Simulation summary

Crystal, Symmetry, Case, Method, Result
hexagonal CdGa₂SiO₆, P6̄m2, -, DFT (PBEsol), DOS within ~0.2 eV of E_F 0.065 states/eV per atom
InAl2P3, Imm2, on the lattice of InAl2As3, r2SCAN meta-GGA, average nearest-neighbor distance 2.476 Å; avg. NN distance at the P site (4 neighbors) 2.519 Å